DFT results

Formula  System  Method  Remark  Core-level Ru 3d5/2 binding-energy shift (relative to the substrate's own line) [eV]
clean (110)-oriented RuAl surface  surface Ru atom (bonded to 6 Al and 4 Ru, and to Cl of the adsorbate; level with the adsorbate-free surface's top heavy atom) beside intact adsorbed WOCl4, at a coverage of 1.00/nm²  PBEsol ΔSCF on r2SCAN+rVV10 geometries  its lab check passed, but had no case like this; at best metastable, as a reacted form is lower  -0.09